Computed values

According to r²SCAN+rVV10, TeSeO [P2_1/c] has a net magnetic moment μ of 0.0 Bohr magnetons per atom. At the r²SCAN level, ZnGeC [P2_1/c] shows a mass density of 5.13 g/cm3, an energy above the lowest-energy combination of other phases of 90 meV/atom, an E_coh per atom of 4.23 eV per atom and a density of states at the Fermi energy of 0.14 per eV per atom. At the r²SCAN level, Fe3Sb(11-20) surface [P6_3/mmc] shows a workfunction of 4.2 eV. In the lab, Al2Se3 (phase not stated) shows a cohesive energy of 3.93 eV per atom (heats of formation). In the lab, Al2Se3 (α) shows a density of 3.91 g/cm³. At the r²SCAN+rVV10 level, Al2Se3 [Pmmn] (no spin) shows a mass density of 3.73 g/cm3 and an E_coh per atom of 4.09 eV per atom. According to r²SCAN, ZrScMgN3(01-15) surface [R3m] (remark: may be polar) has a surface energy of 1.4 J/m². According to r²SCAN+rVV10, BeAl2As2Te [P3m1] has a volume per atom of 23 Å^3/atom. At the r²SCAN+rVV10 level, HgGeMoBr6 [P-1] shows a mass density of 4.86 g/cm3, an energy above the lowest-energy combination of other phases of 23 meV/atom and an E_coh per atom of 2.82 eV per atom. At the r²SCAN level, Pd6MnZr(111) surface [P4/mmm] shows a workfunction of 4.4 eV. According to r²SCAN+rVV10, RbLiCu2Cl4 [I222] has a shear modulus μ of 8 GPa and a Young modulus of 20 GPa. At the r²SCAN+U level, FeF4 [P21/c] shows a shear modulus μ of 14 GPa and a Young modulus of 35 GPa. At the r²SCAN+rVV10 level, ZrPrCl7 [P-1] shows a volume per atom of 30 Å^3/atom. At the r²SCAN level, ZrCu3O5 [P-1] shows a volume per atom of 11 Å^3/atom.